First-principles data

(010)-oriented orthorhombic Cd2 S3 Zn1 surface (Pmn2_1, no. 31), 12.1 Å thick film
functional: HSE06
ionization potential: 6.52 eV